Simulation summary

| Formula | Symmetry | Case | Functional | Remark | Result | observed |
|---|---|---|---|---|---|---|
| trigonal LaCeCu2Si2 | No. 164 | 1/1 SL | LDA | - | DOS within ~0.4 eV of EF 1.863 states/eV per atom; spin polarization near the Fermi level 18.40 %; largest local magnetic moment (spin contribution) 0.268 Bohr magnetons | - |
| hexagonal ordered GaSe0.5S0.5 | No. 186 | - | vdW-DF-cx | doubtful: it includes the strain energy of another functional's geometry | heat of formation -0.65 eV atom⁻¹ | - |
| hexagonal Ti3Al | No. 194 | - | SCAN | doubtful: it includes the strain energy of another functional's geometry | heat of formation -0.30 eV atom⁻¹ | formation enthalpy -0.26222 eV/atom (from fcc Al and alpha-Ti) |
| orthorhombic Ti2ZnN | No. 63 | - | r2SCAN | - | DOS within ~0.4 eV of EF 0.510 states/eV per atom | - |